Q: What does DFT (r2SCAN) give for Ga solute atom in the Σ9 (221)/[1-10] symmetric tilt GB of face-centred cubic Al (X_Al substitutional at the GB, distance to GB plane 0.6 Å, one X atom per 0.96 nm²) (remark: this method missed its lab check)?
A: The segregation energy ΔE_seg from a bulk Al substitutional site (negative if bound) is -0.22 eV.